Calculations on a-Si0.87Al0.13O0.18N1.17 with r2SCAN+rVV10 (remark: a learned potential made the glass) yield a density of 3.033 g/cm³, a Young's modulus of 239 GPa, a mean coordination of the cations of 4.02, a mean bond length of 1.747 Å and a formation energy of -1.32 eV/atom.

Calculations on amorphous Na2O/CaO-doped SiO2 (6.4 mol% Na2O and 6.4 mol% CaO) with r2SCAN with HSE06's shift (remark: a learned potential made the glass) yield a calculated Tauc gap of 6.84 eV and a refractive index at 633 nm of 1.494.

Calculations on a-Si0.53Mg0.47O0.75N0.52 with r2SCAN+rVV10 (remark: a learned potential made the glass) yield a density of 2.899 g/cm³, a Young's modulus of 147 GPa, a mean coordination of the cations of 4.37, a mean bond length of 1.892 Å and a formation energy of -2.20 eV/atom.

Calculations on a-Al2O3-SiO2-CaO (molar ratio 55:23.3:21.7) with r2SCAN+rVV10 (remark: a learned potential made the glass) yield a density of 2.945 g/cm³, a Young's modulus of 107 GPa, a mean coordination of the cations of 4.61, a mean bond length of 1.890 Å and a formation energy of -3.21 eV/atom.